Computed values

DFT (PBE) predicts that Ti3W3P2 (Fmm2) has a crystal density of 10.53 g cm⁻³, a decomposition energy (negative if stable) of 135 meV atom⁻¹, an atomization energy per atom of 6.61 eV per atom and a DOS at the Fermi level of 0.77 per eV per atom.
DFT (PBE) predicts that NbCoSn half-Heusler has a crystal density of 8.46 g cm⁻³ and an atomization energy per atom of 5.38 eV per atom. In the lab, NbCoSn (F-43m) shows a density of 8.54 g/cm³ (MgAgAs type, X-ray density).
r2SCAN+D4 predicts that CuTiSbTe2 (P-3m1) has a crystal density of 6.48 g cm⁻³, a decomposition energy (negative if stable) of 114 meV atom⁻¹ and a DOS at the Fermi level of 0.49 per eV per atom.
DFT (PBEsol) predicts that skutterudite CeRu4Sb12 has a PBEsol bandgap without the f bands for the valence state in the Hubbard-I approximation of 0.0 eV.
r2SCAN meta-GGA predicts that Li2HgO2 (I4/mmm) has an incompressibility of 55 GPa, a shear modulus of 15 GPa and an elastic modulus of 42 GPa.
r2SCAN+rVV10 gives mullite-type Bi2Fe4O9 an E_form of -1.58 eV per atom.
r2SCAN fit to orders predicts that alpha-MnO2 (transition: Néel) has a Curie-Weiss temperature from energy mapping of -162 K, a magnon band width W_mag (fit to spin configurations) of 34 meV and a magnon speed from a fit to the energies of magnetic configurations of 6.3 km/s. Experimentally, MnO2 (phase not stated) has a Curie-Weiss temperature of -480 K.
DFT (PBE) predicts that La2LuScO6 (P21/c) has a magnetization M of 0.00 μ_B/atom.